First-principles data

When tetragonal CuZnHgBSe4 in I-4 is calculated with HSE06 hybrid DFT, the volume is 21.1 Å³ per atom.

We ran PET-OMAD-S+D3(BJ) (machine-learned potential) on monoclinic C10H10F6ClN2P in C2/m and found that its volume is 11.2 Å³ per atom.